Calculated properties

formula, space group, theory, atomic volume [Å³/atom]
CrRuIrGa, R3m, r2SCAN meta-GGA, 13.5